Computed values

We ran r²SCAN on antiperovskite InCo3N and found that its energy of formation is -0.02 eV per atom.
We ran PBEsol on HSE06 bands+SOC on Cd2BaO3 in P-3m1 and found that its electron mobility at 300 K (mean over directions) is 204.4 cm²/(V s), its electron mobility at 300 K (in the basal plane) is 219.8 cm²/(V s) and its electron mobility at 300 K (along c) is 173.4 cm²/(V s).